crystal  space group  case  theory  theoretical band gap [eV]
TaNbW6  Cmmm  -  HSE06  0.00
PbGeBr4  C2  -  HSE06  3.12
GaBiS  C2/m  +0.5% biaxial strain in the (100) plane  HSE06+D3  0.77
Ta4FeP  P4/mcc  -  PBEsol+DMFT  0.00
CsZn2I5  C2  -  HSE12+SOC  4.17
C12H12S4  P2_1/c  at 1 GPa  HSE06+D3(BJ)  2.27
Ta2FeIr2CoAl2  P-4m2  -  r²SCAN  0.00
Fe2Co3Ge  C2/m  -  HSE06  0.00
C10H6O6  C2/c  at 1 GPa  r²SCAN-L  2.32
CsAuHgTe2  Cmme  -  evGW@r²SCAN  1.83
C7H16F3NO3S  P-1  -  HSE06+D3  7.89
C7H8N4Te  P2_1  -2% biaxial strain in the (010) plane  mBEEF  1.87